InAl3P4 (Cm) by GAM => cell volume per atom 22 A^3/atom
CsSnGaF₆ (P1, No. 1), -3.6% axial strain in the [001] direction by PET-MAD-S 1.6+D3(BJ) (machine-learned potential) (remark: doubtful: this method may have relaxed the cell to another structure than the given one; without LO-TO splitting) => maximum zone-center phonon frequency (no LO-TO splitting) 570 cm-1
MgLa₂ (P4/mmm, No. 123) by r2SCAN+SOC => DOS near E_F (about ±0.4 eV) 1.195 states/eV per atom
Si₂Se₂SO (C2, No. 5) by r²SCAN => cell volume per atom 23 A^3/atom